First-principles data

Within r2SCAN, layered hexagonal GaN alloyed with Sb (16.7% of the cation sublattice), flat layers imposed (stress-free, one quasi-random Ga40Sb8N48 cell) (remark: not checked against measurements) is found to have a lattice constant a of 3.279 Å and a lattice constant c of 5.506 Å.
Within r2SCAN+rVV10, AlN:Ca,Hf (16.7 and 16.7 cat%, respectively), layered hexagonal structure with the layers fixed flat (clamped to the wurtzite phase's (0001) plane at -1% biaxial strain, one quasi-random Al32Ca8Hf8N48 cell) (remark: not checked against measurements) is found to have a lattice constant a of 3.265 Å and a lattice constant c of 4.713 Å.
rock salt GaN with Li on 12.5% of the cation sites and Si on 25% of the cation sites (stress-free, one quasi-random Ga30Si12Li6N48 cell) was studied in LDA (remark: not checked against measurements), where its lattice constant a equals 4.123 Å.
rock-salt GaN co-doped with 8.33 at.% Mg and 8.33 at.% Ge (cation basis) (stress-free, one quasi-random Ga40Mg4Ge4N48 cell) was studied in PBEsol (remark: not checked against measurements), where its lattice constant a equals 4.226 Å.
AlN:B,Lu (16.7 and 16.7 cat%, respectively), layered hexagonal structure with the layers fixed flat (stress-free, one quasi-random Al32B8Lu8N48 cell) was studied in PBEsol (remark: not checked against measurements), where its lattice constant a equals 3.279 Å and its lattice constant c equals 4.582 Å.
Within r2SCAN, zb-GaN:Dy with Dy on 4.17% of cation sites (stress-free, one quasi-random Ga46Dy2N48 cell) (remark: not checked against measurements) is found to have a lattice constant a of 4.531 Å.
Within r2SCAN+rVV10, layered hexagonal ZnS alloyed with Ca (16.7% of the cation sublattice), flat layers imposed (stress-free, one quasi-random Zn40Ca8S48 cell) (remark: not checked against measurements) is found to have a lattice constant a of 4.069 Å and a lattice constant c of 5.748 Å.
Within LDA, sphalerite-structure ZnO:(Li,In) with 25 at.% Li and 25 at.% In relative to all cations (stress-free, one quasi-random Zn24Li12In12O48 cell) (remark: not checked against measurements) is found to have a lattice constant a of 4.555 Å.
rock-salt GaN co-doped with 25 at.% Mg and 25 at.% Sn (cation basis) (stress-free, one quasi-random Ga24Mg12Sn12N48 cell) was studied in r2SCAN (remark: not checked against measurements), where its lattice constant a equals 4.359 Å.
La-doped polar orthorhombic HfO2 (Pca2₁) with La on 6.25% of cation sites, compensating vacancies on 1.56% of O sites, and the dopants filling adjacent cation planes normal to b in turn (stress-free, Hf30La2O63 cell) was studied in r2SCAN+rVV10 (remark: not checked against measurements), where its lattice constant a equals 5.263 Å, its lattice constant b equals 5.048 Å and its lattice constant c equals 5.086 Å.
sphalerite-structure ZnO:(Li,Al) with 25 at.% Li and 25 at.% Al relative to all cations (stress-free, one quasi-random Zn24Li12Al12O48 cell) was studied in PBEsol (remark: not checked against measurements), where its lattice constant a equals 4.444 Å.
sphalerite-structure GaN:(Be,Ge) with 12.5 at.% Be and 12.5 at.% Ge relative to all cations (stress-free, one quasi-random Ga36Be6Ge6N48 cell) was studied in PBEsol (remark: not checked against measurements), where its lattice constant a equals 4.428 Å.
sphalerite-structure ZnO:(Na,B) with 4.17 at.% Na and 4.17 at.% B relative to all cations (stress-free, one quasi-random Zn44Na2B2O48 cell) was studied in LDA (remark: not checked against measurements), where its lattice constant a equals 4.461 Å.
rock-salt AlN co-doped with 12.5 at.% Li and 12.5 at.% V (cation basis) (stress-free, one quasi-random Al36Li6V6N48 cell) was studied in LDA (remark: not checked against measurements), where its lattice constant a equals 4.030 Å.
AlN:Ca,Zr (16.7 and 16.7 cat%, respectively), layered hexagonal structure with the layers fixed flat (clamped to the wurtzite phase's (0001) plane at +3% biaxial strain, one quasi-random Al32Ca8Zr8N48 cell) was studied in r2SCAN (remark: not checked against measurements), where its lattice constant a equals 3.409 Å and its lattice constant c equals 4.532 Å.
AlN:Mg,W (6.25 and 2.08 cat%, respectively), layered hexagonal structure with the layers fixed flat (stress-free, one quasi-random Al44Mg3WN48 cell) was studied in PBEsol (remark: not checked against measurements), where its lattice constant a equals 3.322 Å and its lattice constant c equals 4.164 Å.
Within r2SCAN, Y-doped polar orthorhombic HfO2 (Pca2₁) with Y on 12.5% of cation sites, compensating vacancies on 3.12% of O sites, and the dopants filling adjacent cation planes normal to b in turn (stress-free, Hf28Y4O62 cell) is found to have a lattice constant a of 5.249 Å, a lattice constant b of 5.080 Å and a lattice constant c of 5.105 Å.
rs-ZnS with 50 cation% Mg (stress-free, one quasi-random Zn24Mg24S48 cell) was studied in r2SCAN (remark: not checked against measurements), where its lattice constant a equals 5.136 Å.
Within r2SCAN+rVV10, polar Pca2₁ ZrO2 with cation-site fractions of 3.12% Si and 3.12% Ti (stress-free, one quasi-random Zr30SiTiO64 cell) (remark: not checked against measurements; the polar phase is strongly distorted) is found to have a lattice constant a of 5.279 Å, a lattice constant b of 5.062 Å and a lattice constant c of 5.074 Å.
perovskite KTaO3 ((111) film at -2% biaxial strain, space group R-3m, pseudocubic axes a ≤ b ≤ c) was studied in LDA (remark: not checked against measurements), where its lattice constant a equals 3.929 Å, its lattice constant b equals 3.929 Å, its lattice constant c equals 3.929 Å, its volume per formula unit equals 60.59 Å³, its mean bond angle at the anions that join octahedra equals 180.0 degrees and its largest deviation of a cell angle from 90° equals 1.5 degrees.
the rock-salt phase of AlN containing 2.08 at.% Ca (cation basis) and 2.08 at.% O (anion basis) (stress-free, one quasi-random Al47CaN47O cell) was studied in LDA (remark: not checked against measurements), where its lattice constant a equals 4.030 Å.
Within PBEsol, rock-salt Al0.75Sc0.25N co-doped with 4.17 at.% Mg and 4.17 at.% Si (cation basis) (stress-free, one quasi-random Al32Sc12Si2Mg2N48 cell) (remark: not checked against measurements) is found to have a lattice constant a of 4.174 Å.
polar orthorhombic (Pca21) HfO2 with Sc on 6.25% of the cation sites and V on 6.25% of the cation sites (stress-free, one quasi-random Hf28Sc2V2O64 cell) was studied in LDA (remark: not checked against measurements), where its lattice constant a equals 5.165 Å, its lattice constant b equals 4.947 Å and its lattice constant c equals 4.979 Å.
Within HSE06, polar orthorhombic (Pca21) ZrO2 with C on 3.12% of the anion sites and compensating vacancies on 3.12% of the O sites (stress-free, Zr32C2O60 cell) (remark: not checked against measurements) is found to have a lattice constant a of 5.242 Å, a lattice constant b of 5.082 Å and a lattice constant c of 5.103 Å.
layered hexagonal (held flat) AlN with Mg on 12.5% of the cation sites and Zr on 12.5% of the cation sites, with the dopants confined to every second basal plane (stress-free, Al36Mg6Zr6N48 cell) was studied in PBEsol (remark: not checked against measurements), where its lattice constant a equals 3.397 Å and its lattice constant c equals 4.270 Å.
rock-salt GaN co-doped with 12.5 at.% Be and 12.5 at.% Hf (cation basis) (stress-free, one quasi-random Ga36Be6Hf6N48 cell) was studied in LDA (remark: not checked against measurements), where its lattice constant a equals 4.230 Å.
planar-constrained layered-hexagonal Al0.75Sc0.25N:As (As on 2.08% of anion sites) (stress-free, one quasi-random Al36Sc12N47As cell) was studied in LDA (remark: not checked against measurements), where its lattice constant a equals 3.386 Å and its lattice constant c equals 4.260 Å.
rock salt Zn0.67Mg0.33O with Se on 8.33% of the anion sites (stress-free, one quasi-random Zn32Mg16O44Se4 cell) was studied in r2SCAN (remark: not checked against measurements), where its lattice constant a equals 4.385 Å.
Within r2SCAN+rVV10, layered hexagonal (held flat) AlN with Mg on 16.7% of the cation sites and Si on 16.7% of the cation sites (clamped to the wurtzite phase's (0001) plane at -1% biaxial strain, one quasi-random Al32Mg8Si8N48 cell) (remark: not checked against measurements) is found to have a lattice constant a of 3.085 Å and a lattice constant c of 4.543 Å.
rock salt GaN with Mg on 8.33% of the cation sites and Sn on 8.33% of the cation sites (stress-free, one quasi-random Ga40Mg4Sn4N48 cell) was studied in PBEsol (remark: not checked against measurements), where its lattice constant a equals 4.266 Å.
Within r2SCAN+rVV10, perovskite BaZrO3:N,F (1 N_O + 1 F_O per 8 f.u.) (lowest arrangement found, stress-free, space group Pmm2, pseudocubic axes a ≤ b ≤ c) (remark: not checked against measurements; its symmetry isn't settled) is found to have a lattice constant a of 4.187 Å, a lattice constant b of 4.191 Å, a lattice constant c of 4.227 Å, a volume per formula unit of 74.18 Å³ and a mean bond angle at the anions that join octahedra of 174.8 degrees.
AlN:Mg,Ti (16.7 and 16.7 cat%, respectively), layered hexagonal structure with the layers fixed flat (clamped to the wurtzite phase's (0001) plane at +3% biaxial strain, one quasi-random Al32Mg8Ti8N48 cell) was studied in r2SCAN (remark: not checked against measurements), where its lattice constant a equals 3.285 Å and its lattice constant c equals 4.289 Å.